{"formula": "orthorhombic SnCa₂S₄", "sg": "Cmmm", "xc": "r2SCAN+rVV10", "bulk/shear modulus ratio": 1.55, "longitudinal elastic wave velocity (v_l) [km s⁻¹]": 5.34, "shear-wave speed c_s [km s⁻¹]": 3.14, "Debye sound velocity v_D [km s⁻¹]": 3.49, "characteristic Debye temperature Θ [K]": 355, "minimum lattice thermal conductivity [W/(m K)]": 0.76}
{"formula": "orthorhombic MnTl₂Br₃F", "sg": "Immm", "xc": "r2SCAN+U+rVV10", "energy above the ground-state hull [meV/atom]": 28, "ρ [g/cm^3]": 6.32, "DFT+SOC formation energy [eV atom⁻¹]": -1.375}
{"formula": "triclinic Re₄Xe₃O₁₀F₁₄", "sg": "P-1", "xc": "r2SCAN + spin-orbit coupling", "VB spin splitting [meV]": 0.00, "valence-band linear Rashba/Dresselhaus spin-splitting coefficient [eV Å]": 0.00, "energy separation of the spin-split conduction bands [meV]": 0.00, "conduction-band spin-splitting coefficient α [eV Å]": 0.00}
{"formula": "tetragonal Mg₂Sc₅", "sg": "I4/mmm", "xc": "r2SCAN", "Mg–Mg nearest-neighbor distance [Å]": 3.11, "Sc–Sc nearest-neighbor distance [Å]": 3.24}